Computed values

crystal	case	functional	remark	max. Xe depth relative to the highest host atom (positive below, negative above) [Å]	r$_{min}$(projectile–F) over the trajectory [Å]	r$_{min}$(projectile–Si) over the trajectory [Å]	largest kinetic energy acquired by a recoiling Si atom of the target [eV]	largest kinetic energy acquired by a recoiling F atom of the target [eV]
(100)-oriented Si slab with a 2×1 reconstruction and every dimer atom singly terminated by F	one impact of a neutral 25 eV Xe atom, perpendicular incidence, path 1.31 Å from one Si lying 2.5 Å below the top and 0.63 Å from a second Si lying 3.9 Å below the top, slab temperature 0 K	r2SCAN molecular dynamics	one trajectory, not a mean	3.51	2.38	2.26	1.48	1.10